DFT results

Li3MgHf12N16 (No. 229) by r2SCAN meta-GGA => least plasma energy over polarisations 5.49 eV, ratio of the second-greatest to the greatest of the three principal plasma energies 1, share of sunlight that a flat surface absorbs 39 %, transmittance of daylight through a film 10 nm thick 92 %, plasmonic quality −ε1/ε2 at 633 nm 1.33, reflectance at 633 nm 52 %
CsCu3Se3 (Pm-3n) by r2SCAN meta-GGA => least plasma energy over polarisations 2.71 eV, ratio of the second-greatest to the greatest of the three principal plasma energies 1, share of sunlight that a flat surface absorbs 61 %, transmittance of daylight through a film 200 nm thick 16 %, plasmonic quality −ε1/ε2 at 555 nm 0.00, reflectance at 555 nm 6 %
ScTiN2 (No. 129) by r2SCAN+rVV10 => least plasma energy over polarisations 1.95 eV, ratio of the second-greatest to the greatest of the three principal plasma energies 1, share of sunlight that a flat surface absorbs 47 %, transmittance of daylight through a film 10 nm thick 68 %, plasmonic quality −ε1/ε2 at 633 nm 0.00, reflectance at 633 nm 21 %
CaCu3Se3 (P63/mmc) by r2SCAN meta-GGA => least plasma energy over polarisations 1.36 eV, ratio of the second-greatest to the greatest of the three principal plasma energies 1, share of sunlight that a flat surface absorbs 65 %, plasmonic quality −ε1/ε2 at 1064 nm 2.69, reflectance at 1064 nm 62 %, contrast of the reflectance between polarisations at 1064 nm 80 points
CaHfZrN3 (No. 156), wavelength: 555, thickness: 200 by DFT (PBEsol) => least plasma energy over polarisations 2.33 eV, ratio of the second-greatest to the greatest of the three principal plasma energies 1, width of the clear window above the lowest plasmon 0.00 eV, reflectance at 555 nm 24 %, plasmonic quality −ε1/ε2 at 555 nm 0.00, lightness L* 57
Sc2SbI2 (No. 164) by r2SCAN meta-GGA => least plasma energy over polarisations 0.45 eV, ratio of the second-greatest to the greatest of the three principal plasma energies 1, share of sunlight that a flat surface absorbs 70 %, transmittance of daylight through a film 200 nm thick 6 %, plasmonic quality −ε1/ε2 at 555 nm 0.00, reflectance at 555 nm 17 %
MnHg2In4Sn2 (No. 10), wavelength: 633, thickness: 10 by r2SCAN meta-GGA => least plasma energy over polarisations 3.82 eV, ratio of the second-greatest to the greatest of the three principal plasma energies 0.85, reflectance at 633 nm 74 %, plasmonic quality −ε1/ε2 at 633 nm 0.87, lightness L* 88, redness a* 1
Mg3Zr4N7 (C2/m) by r2SCAN+rVV10 => least plasma energy over polarisations 2.91 eV, ratio of the second-greatest to the greatest of the three principal plasma energies 0.95, share of sunlight that a flat surface absorbs 67 %, transmittance of daylight through a film 10 nm thick 83 %, plasmonic quality −ε1/ε2 at 1064 nm 1.22, reflectance at 1064 nm 57 %
Mg2Zr3N5 (C2/m) by r2SCAN+rVV10 => least plasma energy over polarisations 2.72 eV, ratio of the second-greatest to the greatest of the three principal plasma energies 0.72, share of sunlight that a flat surface absorbs 63 %, transmittance of daylight through a film 10 nm thick 81 %, plasmonic quality −ε1/ε2 at 1064 nm 0.67, reflectance at 1064 nm 61 %
CaNdO2 (No. 141) by r2SCAN meta-GGA => least plasma energy over polarisations 4.50 eV, ratio of the second-greatest to the greatest of the three principal plasma energies 1, share of sunlight that a flat surface absorbs 29 %, transmittance of daylight through a film 10 nm thick 78 %, plasmonic quality −ε1/ε2 at 633 nm 1.73, reflectance at 633 nm 77 %
BaTeF (No. 129) by r2SCAN meta-GGA => least plasma energy over polarisations 0.04 eV, ratio of the second-greatest to the greatest of the three principal plasma energies 1, share of sunlight that a flat surface absorbs 36 %, transmittance of daylight through a film 10 nm thick 94 %, plasmonic quality −ε1/ε2 at 633 nm 6.24, reflectance at 633 nm 68 %
NbTeS4 (No. 2), wavelength: 633, thickness: 10 by r2SCAN meta-GGA => least plasma energy over polarisations 0.22 eV, ratio of the second-greatest to the greatest of the three principal plasma energies 0.77, reflectance at 633 nm 32 %, plasmonic quality −ε1/ε2 at 633 nm 0.00, lightness L* 58, redness a* 7
In5SnO8 (No. 216) by r2SCAN+rVV10 => least plasma energy over polarisations 2.00 eV, ratio of the second-greatest to the greatest of the three principal plasma energies 1, share of sunlight that a flat surface absorbs 75 %, transmittance of daylight through a film 200 nm thick 1 %, plasmonic quality −ε1/ε2 at 555 nm 0.00, reflectance at 555 nm 29 %
In3Se2S2 (No. 166) by r2SCAN+rVV10 => least plasma energy over polarisations 1.13 eV, ratio of the second-greatest to the greatest of the three principal plasma energies 1, share of sunlight that a flat surface absorbs 63 %, transmittance of daylight through a film 200 nm thick 8 %, plasmonic quality −ε1/ε2 at 555 nm 0.00, reflectance at 555 nm 23 %
In2GaO4 (Fd-3m) by r2SCAN meta-GGA => least plasma energy over polarisations 3.59 eV, ratio of the second-greatest to the greatest of the three principal plasma energies 1, share of sunlight that a flat surface absorbs 59 %, transmittance of daylight through a film 10 nm thick 87 %, plasmonic quality −ε1/ε2 at 633 nm 0.04, reflectance at 633 nm 18 %
Sr2LaO3 (No. 164) by r2SCAN meta-GGA => least plasma energy over polarisations 0.84 eV, ratio of the second-greatest to the greatest of the three principal plasma energies 1, share of sunlight that a flat surface absorbs 60 %, transmittance of daylight through a film 10 nm thick 89 %, plasmonic quality −ε1/ε2 at 633 nm 1.05, reflectance at 633 nm 45 %
Mg4Ti2O3N3 (No. 164), wavelength: 555, thickness: 200 by DFT (PBEsol) => least plasma energy over polarisations 0.03 eV, ratio of the second-greatest to the greatest of the three principal plasma energies 1, reflectance at 555 nm 13 %, plasmonic quality −ε1/ε2 at 555 nm 0.00, lightness L* 47, redness a* 19
Ba3Ag2 (No. 148) by r2SCAN meta-GGA => least plasma energy over polarisations 1.72 eV, ratio of the second-greatest to the greatest of the three principal plasma energies 0.99, share of sunlight that a flat surface absorbs 41 %, plasmonic quality −ε1/ε2 at 1064 nm 0.38, reflectance at 1064 nm 65 %, contrast of the reflectance between polarisations at 1064 nm 6 points
Li3Mg2Cu3Ge2Si (No. 44) by r2SCAN+rVV10 => least plasma energy over polarisations 5.11 eV, ratio of the second-greatest to the greatest of the three principal plasma energies 0.98, share of sunlight that a flat surface absorbs 41 %
Li2AuSn (No. 216) by r2SCAN meta-GGA => least plasma energy over polarisations 6.81 eV, ratio of the second-greatest to the greatest of the three principal plasma energies 1, share of sunlight that a flat surface absorbs 31 %, transmittance of daylight through a film 10 nm thick 83 %, plasmonic quality −ε1/ε2 at 633 nm 2.78, reflectance at 633 nm 78 %
Sn2PSe (R-3m) by r2SCAN meta-GGA => least plasma energy over polarisations 5.60 eV, ratio of the second-greatest to the greatest of the three principal plasma energies 1, share of sunlight that a flat surface absorbs 37 %, transmittance of daylight through a film 10 nm thick 8 %, plasmonic quality −ε1/ε2 at 633 nm 0.00, reflectance at 633 nm 64 %
Mg3Sc4O8 (R-3m), wavelength: 633, thickness: 10 by r2SCAN meta-GGA => least plasma energy over polarisations 0.56 eV, ratio of the second-greatest to the greatest of the three principal plasma energies 1, width of the clear window above the lowest plasmon 3.56 eV, reflectance at 633 nm 18 %, plasmonic quality −ε1/ε2 at 633 nm 0.00, lightness L* 30
CaNbO3 (No. 62), wavelength: 633, thickness: 10 by r2SCAN meta-GGA => least plasma energy over polarisations 3.29 eV, ratio of the second-greatest to the greatest of the three principal plasma energies 0.97, width of the clear window above the lowest plasmon 2.63 eV, reflectance at 633 nm 41 %, plasmonic quality −ε1/ε2 at 633 nm 0.90, lightness L* 38
Sr21La6O26 (I4/mmm) by r2SCAN meta-GGA => least plasma energy over polarisations 2.22 eV, ratio of the second-greatest to the greatest of the three principal plasma energies 1, share of sunlight that a flat surface absorbs 61 %, transmittance of daylight through a film 200 nm thick 8 %, plasmonic quality −ε1/ε2 at 555 nm 0.00, reflectance at 555 nm 8 %